DFT results

- tetragonal NaMgBN2 [I-4m2], under uniaxial strain of -1.5% in the [001] direction: r²SCAN lattice constant a 4.103 Å, lattice constant c 8.718 Å, density 1.949 g/cm³, mean distance to the nearest neighbour 1.690 Å, shortest distance from B to its first shell of neighbours 1.339 Å, longest distance from B to its first shell of neighbours 1.339 Å
- wurtzite CdSe [P63mc]: r²SCAN lattice constant a 4.340 Å, lattice constant c 7.078 Å, density 5.505 g/cm³, mean distance to the nearest neighbour 2.655 Å, mean distance from Cd to its 4 nearest neighbours 2.657 Å [measured: a = 4.299, c = 7.01 Å (wurtzite, 298 K), density 5.66 g/cm³]